Computed values

Formula; Case; Theory; Remark; Binding energy (positive if bound) relative to interstitial H 5.0 Å into the amorphous SiO₂, Fermi level at the CBM of amorphous InGaZnO₄ [eV]
V_O + H near the interface of a-SiO₂ on a-InGaZnO₄ (model 2); 1.7 Å into the amorphous SiO2 from interface 1; HSE06; "one site in one model; includes a wider rearrangement of the stack; its depth differs with its charge; not checked against measurements"; 1.07